r2SCAN meta-GGA gives the V(Sr)⁰ defect (8-fold site) in Sr₂ZnIn₂ [C2/m, No. 12] (cell size N_atoms = 30) a mean density of states in a window of roughly ±0.4 eV centred on EF of 0.619 states/eV per atom.
DFT (PBEsol) gives GdZn₂Al₂ [Fmmm, No. 69] a mean density of states in a window of roughly ±0.4 eV centred on EF of 0.458 states/eV per atom, a near-EF spin polarization of -44.00 % and a maximum spin magnetic moment on a single atom of 7.037 Bohr magnetons.
r²SCAN+D3(BJ) gives the V(Ta)⁰ defect (next to 5 Ta and 3 W) in Ta₃W₂Mo [Pm, No. 6] (cell size N_atoms = 36) a mean density of states in a window of roughly ±0.4 eV centred on EF of 0.719 states/eV per atom.
r²SCAN+SOC predicts that Sr₂LaRh [Cm, No. 8] has a mean density of states in a window of roughly ±0.4 eV centred on EF of 0.780 states/eV per atom.